Calculated properties

With r2SCAN meta-GGA, we obtain for BaCa₂MgIn₄ (No. 166) a CIE 1976 lightness of 85, a colour parameter a* of -2, a b* value of 7 and a chroma C* of 8. With r2SCAN meta-GGA, we obtain for Sr₂Mg₃Pd₄ (No. 64) a CIE 1976 lightness of 80, a colour parameter a* of 1, a b* value of 7 and a chroma C* of 7. With r2SCAN meta-GGA, we obtain for Mg₃Pd₄Bi (No. 166) a CIE 1976 lightness of 78, a colour parameter a* of 5, a b* value of 6 and a chroma C* of 8. Calculations on Ca₂Au₃InAl₄ (No. 115) with r2SCAN meta-GGA yield a CIE 1976 lightness of 80, a colour parameter a* of 2, a b* value of 5 and a chroma C* of 5. Calculations on Ba₃Ag₄Ge₄ (No. 71) with r2SCAN meta-GGA yield a CIE 1976 lightness of 70, a colour parameter a* of 5, a b* value of 1 and a chroma C* of 5. With r2SCAN meta-GGA, we obtain for Zr₆GeP₂ (No. 189) a CIE 1976 lightness of 83, a colour parameter a* of -6, a b* value of 21 and a chroma C* of 22. Calculations on BaGaAl (P4/nmm) with r2SCAN meta-GGA yield a CIE 1976 lightness of 79, a colour parameter a* of 0.00, a b* value of 2 and a chroma C* of 2. Calculations on CaLa₄Bi₅ (No. 71) with r2SCAN+rVV10 yield a CIE 1976 lightness of 63, a colour parameter a* of 3, a b* value of -6 and a chroma C* of 7. Calculations on MnNiPtZn (No. 119) with r2SCAN meta-GGA yield a CIE 1976 lightness of 84, a colour parameter a* of 0.00, a b* value of 2 and a chroma C* of 2. With r2SCAN meta-GGA, we obtain for Ca₂PtAg (No. 11) a CIE 1976 lightness of 78, a colour parameter a* of -1, a b* value of 11 and a chroma C* of 11. Calculations on ordered Mg₀.₅Zn₀.₅Sn (No. 123) with r2SCAN meta-GGA yield a CIE 1976 lightness of 92, a colour parameter a* of 1, a b* value of 1 and a chroma C* of 2. With r2SCAN meta-GGA, we obtain for La₂Ga₃Si (No. 187) a CIE 1976 lightness of 76, a colour parameter a* of 1, a b* value of 2 and a chroma C* of 2. With r2SCAN meta-GGA, we obtain for Pt₃Ga₂S₂ (No. 166) a CIE 1976 lightness of 74, a colour parameter a* of -1, a b* value of 11 and a chroma C* of 11. Calculations on V₃W₁₃ (No. 38) with r2SCAN meta-GGA yield a CIE 1976 lightness of 79, a colour parameter a* of 2, a b* value of 2 and a chroma C* of 3. Calculations on Y2RhSn (P4/mmm) with r2SCAN meta-GGA yield a CIE 1976 lightness of 78, a colour parameter a* of 0.00, a b* value of 5 and a chroma C* of 5. With r2SCAN meta-GGA, we obtain for W2Mo5 (C2/m) a CIE 1976 lightness of 81, a colour parameter a* of 1, a b* value of -1 and a chroma C* of 2. With r2SCAN meta-GGA, we obtain for La₄Ir₂Sn₃Ge₂ (No. 12) a CIE 1976 lightness of 74, a colour parameter a* of 1, a b* value of 3 and a chroma C* of 3. With r2SCAN meta-GGA, we obtain for LaPt₅ (No. 191) a CIE 1976 lightness of 84, a colour parameter a* of -3, a b* value of 5 and a chroma C* of 6. With r2SCAN meta-GGA, we obtain for Mg₃Pt₁₂In (No. 123) a CIE 1976 lightness of 86, a colour parameter a* of -3, a b* value of 1 and a chroma C* of 4. Calculations on MgNiAs (No. 129) with r2SCAN meta-GGA yield a CIE 1976 lightness of 64, a colour parameter a* of -4, a b* value of -4 and a chroma C* of 5. Calculations on CuTiS2 (R3m) with r2SCAN meta-GGA yield a CIE 1976 lightness of 65, a colour parameter a* of 10, a b* value of 1 and a chroma C* of 10. Calculations on BaPt3Al5 (Cmcm) with r2SCAN meta-GGA yield a CIE 1976 lightness of 78, a colour parameter a* of 6, a b* value of 15 and a chroma C* of 16. With r2SCAN meta-GGA, we obtain for Sr4Cu3Zn (Pmm2) a CIE 1976 lightness of 85, a colour parameter a* of -4, a b* value of 12 and a chroma C* of 12. With r2SCAN meta-GGA, we obtain for Pd₈Ga₂B (No. 12) a CIE 1976 lightness of 81, a colour parameter a* of -1, a b* value of 4 and a chroma C* of 4.